First-principles data

| compound | space group | system | functional | elastic Debye temperature θD [K] |
|---|---|---|---|---|
| Ni2AuIn4 | R-3m | - | PBEsol | 218.8 |
| KHSe | P21/m | on the lattice of RbHSe | r²SCAN | 150.4 |
| Rh2NiCuAl4 | Amm2 | on the lattice of Co2NiCuAl4 | r²SCAN | 545.1 |
| SrNiTeO6 | P312 | - | r²SCAN | 456.9 |
| Sc4SnSe3 | Cmmm | - | r²SCAN | 362.1 |
| Pt3SiGe4 | Pm | - | PBEsol | 249.1 |
| AgAu3Sb | C2/c | - | r²SCAN | 93.87 |
| CuMn2NbO6 | R3 | - | r²SCAN | 445.0 |